DFT results

formula	symmetry	case	method	density of states N(E) averaged over approximately EF ± 0.2 eV [states/eV per atom]
AlZrTa	Cmme	-	WC	1.043
TlAg2	Cm	cell parameters taken from Ag2Al	HSEsol	0.196